## Ti-on-Si substitutional defect at a C11b MoSi2 (112)/[1-10] symmetric tilt boundary, solute coverage 1.22 atoms/nm²
DFT (r2SCAN) results
remark: not checked against measurements
segregation energy from the same sort of site in bulk MoSi2 (negative if bound) at the most stable site: -1.28 eV